Computed values

| formula | system | functional | gold–carbon distance (centre to ligand) [Å] | Au–P distance [Å] | θ(C–Au–P) [deg] |
|---|---|---|---|---|---|
| gaseous AuMe(PMe3) | name: methyl(trimethylphosphine)gold | ωB97X-D3(BJ) | 2.071 | 2.285 | 180 |